First-principles data

At the WC level, rocksalt indium arsenide (Fm-3m) (+1.6% uniaxial strain along [110], other dimensions held) shows a mean density of states in a window of roughly ±0.2 eV centred on EF of 0.575 states/eV per atom and a ⟨vF⟩ of 8.350 10⁵ m/s.
According to DFT (PBEsol), Al2TaNbO8 (Cm) has a me* of 1.44 m₀.
At the DFT-LDA level, tin telluride (Cmcm) (remark: doubtful) shows a mean density of states in a window of roughly ±0.2 eV centred on EF of 0.035 states/eV per atom.
At the PET-MAD-S 1.6 (machine-learned potential) level, AlSc2N3 (C2/m) (C2/m order with 44% unlike pairs) shows an energy per atom referenced to the C2/m-ordered phase with 50% unlike pairs of -33.52 meV/atom.